r2SCAN+rVV10 gives a (010)-oriented Ca₂PbO₄ surface in Pbam, no. 55 a surface energy of 1.41 J/m².

r2SCAN gives a (112̄0)-oriented wurtzite BeO surface in P6₃mc, no. 186 a surface energy of 1.62 J/m².

r2SCAN gives a (211)-oriented Pt₇Cu surface in Fm3̄m, no. 225 a surface energy of 1.98 J/m².

r2SCAN predicts that a (202̄1)-oriented YTh₂B₆C₃ surface in P6/mmm, no. 191 has a surface energy of 1.85 J/m².

r2SCAN predicts that a (113̄)-oriented NdMg₂FeO₆ surface in Pc, no. 7 (remark: may be polar) has a surface energy of 1.36 J/m².

r2SCAN+rVV10 gives a (114)-oriented CaSeO₄ surface in I4₁/a, no. 88 a surface energy of 0.81 J/m².

r2SCAN predicts that a (010)-oriented perovskite ErNiO₃ surface in Pnma, no. 62 has a surface energy of 1.61 J/m².

r2SCAN predicts that the (010) surface of Cs2ZrBi2 in Ibam has a surface energy of 0.12 J/m².

r2SCAN+rVV10 predicts that a (110)-oriented Ba₈P₅H surface in I4̄, no. 82 (remark: may be polar) has a surface energy of 0.61 J/m².

r2SCAN predicts that the (121) surface of Ba5Y8Mn4O21 in I4/m has a surface energy of 1.10 J/m².

r2SCAN predicts that a (110)-oriented Co₂GaSn surface in Fm3̄m, no. 225 has a surface energy of 1.10 J/m².

r2SCAN predicts that the (110) surface of Pd2Ag5Au2 in P-1 has a surface energy of 1.02 J/m².

r2SCAN+rVV10 gives a (103)-oriented SbSeBr surface in Pnma, no. 62 a surface energy of 0.26 J/m².

r2SCAN+rVV10 gives a (010)-oriented K₂Pb₂Se₃ surface in C2/c, no. 15 a surface energy of 0.30 J/m².

r2SCAN gives a (103)-oriented Sr₃Ti₂O₆ surface in I4/mmm, no. 139 a surface energy of 1.06 J/m².

r2SCAN+rVV10 predicts that a (110)-oriented alpha-Li₃BO₃ surface has a surface energy of 0.84 J/m².

r2SCAN gives a (100)-oriented cristobalite-type BPO₄ surface in I4̄, no. 82 a surface energy of 0.81 J/m².

r2SCAN gives a (101̄5)-oriented ZnMoN₂ surface in P6₃mc, no. 186 a surface energy of 2.19 J/m².

r2SCAN gives a (013)-oriented MnNiSi surface in Pnma, no. 62 a surface energy of 2.05 J/m².

r2SCAN+rVV10 gives a (001)-oriented Sb₄As₂Se₃ surface in C2/m, no. 12 (remark: perhaps lowered by a distortion) a surface energy of 0.27 J/m².

r2SCAN gives a (001)-oriented V₅Mn₄Os surface in P4/mmm, no. 123 a surface energy of 2.26 J/m².

r2SCAN gives a (101̄1)-oriented Ti₃ON surface in R3c, no. 161 a surface energy of 2.23 J/m².

r2SCAN+rVV10 gives a (011)-oriented Ag₂I₃Br surface in P1̄, no. 2 a surface energy of 0.26 J/m².

r2SCAN gives a (111̄)-oriented NaGaP surface in C2/m, no. 12 a surface energy of 0.44 J/m².

r2SCAN predicts that a (202̄1)-oriented Ca₂Al₃Si surface in P6/mmm, no. 191 has a surface energy of 0.92 J/m².

r2SCAN gives the (2-1-12) surface of Rh7Pt2 in P-31m a surface energy of 2.35 J/m².

r2SCAN gives a (011̄5)-oriented Co₃Zn₂Ge₂ surface in R3̄m, no. 166 a surface energy of 1.26 J/m².

r2SCAN gives a (110)-oriented Sr₈Bi₄O₁₇ surface in Cm, no. 8 (remark: perhaps lowered by a distortion) a surface energy of 0.76 J/m².

r2SCAN predicts that a (001)-oriented MgZr₂O₅ surface in Cmcm, no. 63 has a surface energy of 1.12 J/m².

r2SCAN predicts that a (110)-oriented Ti₈AlC₄ surface in I4/m, no. 87 has a surface energy of 2.30 J/m².

r2SCAN gives the (112) surface of Li3RhAl4 in I4/mmm a surface energy of 1.14 J/m².

r2SCAN predicts that a (112̄2)-oriented Ga₂Al₄O₉ surface in P3̄c1, no. 165 has a surface energy of 1.89 J/m².